Q: What does r2SCAN+rVV10 give for bis(ethylcyclopentadienyl)ruthenium adsorbed on a full inhibitor layer of butyl(dimethylamino)dimethylsilane (bound by SiMe2(nBu)(NMe2) → SiC8H20N* + ½ H2; 1.9 per nm²), less one molecule per cell, on bare ruthenium(0001) (1.57 nm² of surface per supercell) (remark: the inhibitors move aside, over an unknown barrier)?
A: The minimum adsorbate–surface Ru–Ru distance is 2.56 Å, the Δz of the precursor's Ru from the undisturbed layer's top heavy atom, positive above it is -4.8 Å and the net molecular charge in the adsorbed state (Bader partitioning) is -0.28 e.

Q: What does transition-state theory on rev-vdW-DF2//r2SCAN+rVV10 give for the reaction Si-H* + Hf(MeCp)2Me(OMe) → Si-Me* + HfH(MeCp)2(OMe) (Hf(MeCp)2Me(OMe) = methoxo(methyl)bis(methylcyclopentadienyl)hafnium) on (0001)-oriented 4H-SiC whose topmost Si atoms each carry one chemisorbed H (A = 0.98 nm², P = 10 Pa) (remark: this method missed its lab check on sticking probabilities; a lower path may exist; on the hexagonally stacked one of this polytype's two terraces; with estimated vibrations)?
A: The log10(k/s⁻¹) from the adsorbed state at 250 °C is -14.3.

Q: What does rev-vdW-DF2//r2SCAN+rVV10 give for the reaction Ru(PhEt)(Et-chd) → RuC8H12* + C8H10* (and then C8H10 leaves to the gas; Ru(PhEt)(Et-chd) = (1-ethyl-1,4-cyclohexadiene)(ethylbenzene)ruthenium) on amorphous Ta2O5 with 4.7 OH per nm² (1.27 nm² cell) (remark: not checked against measurements; one patch of a glass that a learned potential made; the slab has a lower form)?
A: The ΔE, separated reactants → adsorbed products, annealed surface is -0.11 eV, the annealed-surface reaction energy, separated reactants to separated products is 0.50 eV and the by-product desorption energy is 0.61 eV.

Task: estimate the transition-state theory on HSE06-D3(BJ)//r2SCAN+rVV10 result for the reaction Hf(NMe2)4 → HfC8H24N4(H)* (in which the surface's O-H bond parts, with what it took from the surface in brackets; Hf(NMe2)4 = tetrakis(dimethylamido)hafnium) at a full inhibitor layer of CF3C2H4SH (bound by CF3C2H4SH + OH* → C3H4SF3* + H2O; 3.3 per nm²) on non-crystalline HfO2 with 6.7 surface OH groups per square nanometer (A = 1.19 nm², P = 10 Pa) (remark: not checked against measurements; from a constrained structure, not a true saddle; one patch of a glass that a learned potential made; with estimated vibrations).
Answer: Arrhenius E_a of the reaction from the adsorbed state at 250 °C 0.41 eV, log10(k/s⁻¹) from the adsorbed state at 250 °C 5.9, base-10 logarithm of the reverse rate coefficient in s⁻¹ at 250 °C 7.8 and base-10 logarithm of the per-site forward rate in s⁻¹ at 250 °C, assuming no reverse reaction -2.3

Task: estimate the transition-state theory on rev-vdW-DF2//r2SCAN+rVV10 result for the reaction RuH(dmpd)* + H2 → RuH2* + Hdmpd on Si(100)-(2×1), with one H on each dimer atom, carrying the product of Si-H* + Ru(dmpd)2 → Si-Ru(dmpd)* + Hdmpd (with further changes of bonds) (A = 1.18 nm², P = 10 Pa) (remark: not checked against measurements; a higher saddle may lie on the way; includes a rearrangement of the surface; other bonds change too; the precursor's own reaction is doubtful).
Answer: Arrhenius E_a of the reaction from the adsorbed state at 250 °C 0.97 eV, log10(k/s⁻¹) from the adsorbed state at 250 °C 5.4 and base-10 logarithm of the per-site forward rate in s⁻¹ at 250 °C, assuming no reverse reaction -5.2

Q: What does rev-vdW-DF2//r2SCAN+rVV10 give for bis(ethylcyclopentadienyl)ruthenium adsorbed on a full inhibitor layer of aniline (bound by aniline → C6H6N* + H*; 2.7 per nm²) on amorphous Al2O3 with no terminating surface groups (1.11 nm² of surface per supercell) (remark: not checked against measurements; one patch of a glass that a learned potential made)?
A: The adsorption energy for molecular (undissociated) adsorption, negative if favorable is -1.18 eV.

Task: estimate the HSE06-D3(BJ)//r2SCAN+rVV10 result for the reaction O-[C5H5N]* + MoO2Cl2 → O-MoOCl2(O[C5H5N])* at a full inhibitor layer of pyridine (bound by pyridine → C5H4N* + H*; 2.0 per nm²), less one molecule per cell, on amorphous MoO3 surface bearing 4.1 OH groups per square nanometer, a model of the native oxide on Mo metal (1.46 nm² of surface per supercell) (remark: not checked against measurements; a lower path may exist; a structure isn't fully relaxed; from a constrained structure, not a true saddle; its electronic state is in doubt; one patch of a glass that a learned potential made).
Answer: apparent activation energy relative to the separated reactants 1.75 eV and surface reaction barrier starting from the adsorbed state 2.87 eV

Task: estimate the transition-state theory on r2SCAN+rVV10 result for H2 adsorbed on hydroxylated monoclinic ZrO2(-111), with 4.5 bridging OH per nm², carrying the product of Mo(PhEt)2 → Mo(PhEt)* + PhEt (A = 1.33 nm², P = 10 Pa) (remark: not checked against measurements; the precursor's own reaction is doubtful).
Answer: log10 of the equilibrium site occupancy (fraction of sites) by the intact molecule at 250 °C, neglecting reactions -7.6

Q: What does transition-state theory on HSE06-D3(BJ)//r2SCAN+rVV10 give for tricarbonyl(trimethylenemethane)ruthenium adsorbed on a full inhibitor layer of 1,2-ethanedithiol (bound by ethanedithiol + NH2* → C2H5S2* + NH3; 3.4 per nm²) on amorphous Si3N4 with 4.3 NH2 and 4.3 NH per nm² (1.16 nm² cell) (remark: not checked against measurements; one patch of a glass that a learned potential made; the reference layer relaxed to a lower form; the slab has a lower form; with estimated vibrations)?
A: The lg(k_des/s⁻¹), molecular desorption, T = 150 °C is 12.1.

Q: What does transition-state theory on optB88-vdW//r2SCAN+rVV10 give for the reaction C5H14NSi* → CH3* + C4H11NSi* at a full inhibitor layer of (dimethylamino)trimethylsilane (bound by SiMe3(NMe2) → SiC5H14N* + ½ H2; 2.0 per nm²) on bare cobalt(0001) (1.47 nm² of surface per supercell) (remark: r2SCAN+rVV10 missed its lab check on layers' densities and losses; with estimated vibrations)?
A: The activation energy of the forward reaction from the local Arrhenius slope at 250 °C is 0.99 eV, the base-10 logarithm of the forward rate constant in s⁻¹ at 250 °C is 3.0 and the base-10 logarithm of the per-site forward rate in s⁻¹ at 250 °C, assuming no reverse reaction is 3.0.

Q: What does r2SCAN+rVV10 give for the reaction O-H* + MoF6 → O-MoF5* + HF on GaN(0001) with 3/4 ML OH and 1/4 ML H2O on the top-layer Ga atoms (1.05 nm² of surface per supercell) (remark: the polar slab has an unscreened field; the slab has a lower form)?
A: The interatomic distance across the newly formed Mo–O bond in the relaxed product is 1.78 Å.

Task: estimate the rev-vdW-DF2//r2SCAN+rVV10 result for the reaction HfCp(OMe)3 → C8H13HfO3* + H* (by C-H scission; HfCp(OMe)3 = (cyclopentadienyl)trimethoxohafnium) on clean C54-TiSi2(001) surface (1.57 nm² of surface per supercell) (remark: r2SCAN+rVV10 missed its lab check on barriers; other bonds change too; the slab has a lower form).
Answer: surface reaction barrier starting from the adsorbed state 0.91 eV and apparent activation energy relative to the separated reactants -2.36 eV

Task: estimate the transition-state theory on r2SCAN+rVV10 result for the reaction Ru(EtCp)2 → Ru(EtCp)* + EtCp* (Ru(EtCp)2 = bis(ethylcyclopentadienyl)ruthenium) at a full inhibitor layer of aniline (bound by aniline → C6H6N* + ½ H2; 3.0 per nm²) on bare rhodium(111) (A = 0.99 nm², P = 10 Pa) (remark: not checked against measurements; a product has no bond to the surface, and might desorb; an unconfirmed saddle; crowded by its periodic images; r2SCAN+rVV10's magnetism here may be an artefact; the inhibitors move aside, over an unknown barrier; the product can fall back, so it assumes a further step that takes 1 s; with estimated vibrations).
Answer: log10 of net reaction events per site per second at 150 °C, disregarding competing reactions -35.0, log10 of net reaction events per site per second at 250 °C, disregarding competing reactions -29.3 and log10 of net reaction events per site per second at 350 °C, disregarding competing reactions -26.7

Task: estimate the transition-state theory on optB88-vdW//r2SCAN+rVV10 result for bis(cyclopentadienyl)dimethylhafnium adsorbed on a full inhibitor layer of acetic acid (bound by AcOH → C2H3O2* + ½ H2; 6.7 per nm²), less one molecule per cell, on bare copper(111) (A = 1.48 nm², P = 10 Pa) (remark: not checked against measurements; with estimated vibrations).
Answer: log10 of the equilibrium site occupancy (fraction of sites) by the intact molecule at 250 °C, neglecting reactions -7.6

Task: estimate the transition-state theory on optB88-vdW//r2SCAN+rVV10 result for Mo(CO)6 adsorbed on a full inhibitor layer of butyltrihydroxysilane (bound by Si(nBu)(OH)3 → SiC4H11O3* + ½ H2; 5.6 per nm²) on bare TiN(100) (1.78 nm² cell, gas at 10 Pa) (remark: not checked against measurements; with estimated vibrations).
Answer: log10 of the equilibrium site occupancy (fraction of sites) by the intact molecule at 250 °C, neglecting reactions -9.2

Task: estimate the r2SCAN+rVV10 result for the reaction Hf(OtBu)4 → Hf(OtBu)3* + OtBu* (Hf(OtBu)4 = tetrakis(tert-butoxo)hafnium) on NiAl(110) (clean surface) (0.92 nm² of surface per supercell) (remark: crowded by its periodic images; the saddle may be that of another motion).
Answer: Bader charge of the reacting Al atom at the transition state 1.84 e, Bader charge of the reacting Hf atom at the transition state 2.37 e and Bader charge of the reacting O atom at the transition state -1.35 e